{"formula": "O vacancy in a-InGaZnO₄ (quench rate 270 K/ps)", "case": "sample #6, 168 atoms", "xc": "HSE06 (relaxed in HSE06)", "remark": "a learned potential made the glass; not checked against measurements; the RPA puts such levels lower in energy", "+2/0 transition level depth below the conduction band edge, from the global-minimum site of each charge state [eV]": -0.15}